Simulation summary

| Crystal | System | Functional | Remark | Result |
|---|---|---|---|---|
| regular Si–Si bond with 2 extra Cl near the interface of Si(001) capped by SiO2 (model 2) | 1.9 Å into the Si from interface 1 | HSE06 | one site in one model; the defect moves or rebonds away from this site; its rebonding leaves an atom further out short of a bond | spin-only total magnetic moment of the supercell, charge state +2 0.00 μB |
| O vacancy with added 2 F near the interface of SiO2 on Si0.75Ge0.25(001) strained to Si | 1.8 Å into the amorphous SiO2 from interface 1 | HSE06 | one site in one model; its depth differs with its charge | spin-only total magnetic moment of the supercell, charge state 0 0.00 μB |
| Al2O3/Al0.25Ga0.75N(0001) with N_O near the interface | 2.9 Å into the amorphous Al2O3 from interface 2, the N face, (000-1), of Al0.25Ga0.75N against Al2O3, at a site bonded to 3 Al | HSE06 | one site in one model | spin-only total magnetic moment of the supercell, charge state -1 0.00 μB; shortest bond distance from the N atom, to a neighbouring Al, charge state -1 1.725 angstrom; IAO charge of the N atom, charge state -1 -1.19 e |
| Ru substituting for N in free-standing single-layer h-BN | - | HSE06 | such sites, shapes and spins missed their lab check | total magnetic moment (spin only) in charge state +1 2 μB; d_min(Ru–B) in charge state +1 2.01 angstrom; Bader charge on Ru (q = +1) -0.15 e; total magnetic moment (spin only) in charge state 0 1 μB; d_min(Ru–B) in charge state 0 1.98 angstrom; Bader charge on Ru (q = 0) -0.46 e |
| a Ge vacancy near the interface of SiO2 on Si0.5Ge0.5(001) strained to Si | 2.0 Å into the Si0.5Ge0.5 from interface 2, at a site bonded to 1 Ge + 3 Si | HSE06 | one site in one model; the defect moves or rebonds away from this site | spin-only total magnetic moment of the supercell, charge state +1 1 μB; d_min(Si-Ge) across the vacancy, q = +1 2.36 angstrom; Hirshfeld spin on the main spin-bearing atom, Ge, q = +1 0.52 μB |
| missing silicon atom near the interface of pseudomorphic Si0.5Ge0.5 on Si(001) | 2.1 Å into the Si0.5Ge0.5 from interface 1, at a site bonded to 1 Ge + 3 Si | HSE06 | one site in one model | spin-only total magnetic moment of the supercell, charge state -2 0.00 μB; minimum silicon–silicon separation across the vacancy in the -2 charge state 2.62 angstrom |
| an O vacancy with 2 La in place of Hf and Zr beside it near the interface of orthorhombic Hf0.5Zr0.5O2(100) on amorphous Al2O3 | 0.0 Å into the amorphous Al2O3 from interface 1 | HSE06 | one site in one model | spin-only total magnetic moment of the supercell, charge state -2 0.00 μB |
| substitutional In on the As site near the In-terminated InAs(001) surface covered with HfO2 | 8.2 Å into the InAs from interface 1, the upper cation-terminated (001) face of InAs against HfO2, at a site bonded to 4 In | HSE06 | one site in one model | spin-only total magnetic moment of the supercell, charge state -1 1 μB; shortest bond length of the In atom, to In, charge state -1 2.692 angstrom; IAO charge of the In atom, charge state -1 -0.28 e; Hirshfeld spin on the main spin-bearing atom, In, q = -1 0.24 μB |
| interstitial H near the interface of Si3N4 on Si(111) | 0.6 Å into the amorphous Si3N4 from interface 1, bonded to 1 N at charge +1, bonded to 1 Si at charge -1 | HSE06 | one site in one model | spin-only total magnetic moment of the supercell, charge state -1 0.00 μB; shortest bond distance from the H atom, to a neighbouring Si, charge state -1 1.502 angstrom; IAO charge of the H atom, charge state -1 -0.22 e |
| V_N–F complex near the pseudomorphic Al0.25Ga0.75N/GaN(0001) interface | 1.0 Å into the Al0.25Ga0.75N from interface 1, the Ga face, (0001), of GaN against Al0.25Ga0.75N | HSE06 | one site in one model | spin-only total magnetic moment of the supercell, charge state +2 0.00 μB; shortest bond distance from the F atom, to a neighbouring Ga, charge state +2 2.194 angstrom; IAO charge of the F atom, charge state +2 -0.44 e |
| near-interface O vacancy with 2 N substituted for 2 O beside it, for amorphous HfO2 on amorphous In2O3 | 2.4 Å into the amorphous In2O3 from interface 1 | HSE06 | one site in one model; the defect moves or rebonds away from this site | spin-only total magnetic moment of the supercell, charge state +5 1 μB; Hirshfeld spin on the main spin-bearing atom, N, q = +5 0.53 μB |
| H-adatom-decorated Ni_W in isolated 1L 2H-WS2 | - | HSE06 | the spin is unsure; may be a broken-symmetry spin state; such sites, shapes and spins missed their lab check | total magnetic moment (spin only) in charge state +1 0.0 μB |
| N on O's site near the interface of amorphous Al2O3 on amorphous InGa3Zn2O8 | 1.2 Å into the amorphous Al2O3 from interface 1, at a site bonded to 2 Al + 1 Ga | HSE06 | one site in one model | spin-only total magnetic moment of the supercell, charge state +5 0.00 μB; shortest bond distance from the N atom, to a neighbouring O, charge state +5 1.197 angstrom; IAO charge of the N atom, charge state +5 0.36 e |
| Ga vacancy near the pseudomorphic Al0.5Ga0.5N/GaN(0001) interface | 4.2 Å into the GaN from interface 2, the N face, (000-1), of GaN against Al0.5Ga0.5N, at a site bonded to 4 N | HSE06 | one site in one model | spin-only total magnetic moment of the supercell, charge state 0 3 μB; minimum nitrogen–nitrogen separation across the vacancy in the 0 charge state 3.44 angstrom; Hirshfeld spin on the main spin-bearing atom, N, q = 0 0.72 μB |
| N substituting for O near the a-Al2O3/a-InGaZnO4 interface | 0.4 Å into the amorphous Al2O3 from interface 2, at a site bonded to 2 Al + 2 In | HSE06 | one site in one model | spin-only total magnetic moment of the supercell, charge state 0 1 μB; shortest bond distance from the N atom, to a neighbouring Al, charge state 0 1.856 angstrom; IAO charge of the N atom, charge state 0 -0.76 e; Hirshfeld spin on the main spin-bearing atom, N, q = 0 0.67 μB |
| single oxygen vacancy near the interface between (100)-oriented orthorhombic HfO2 and the amorphous SiO2 beneath it | 5.8 Å into the orthorhombic HfO2 from interface 1, at a site bonded to 3 Hf | HSE06 | one site in one model | spin-only total magnetic moment of the supercell, charge state +1 1 μB; minimum hafnium–hafnium separation across the vacancy in the +1 charge state 3.60 angstrom; Hirshfeld spin on the main spin-bearing atom, Hf, q = +1 0.27 μB |